DD-RSH-CAM gives KClO4·H2O [P1] a computed excess of the least direct gap over the band gap by DD-RSH-CAM of 0.29 eV.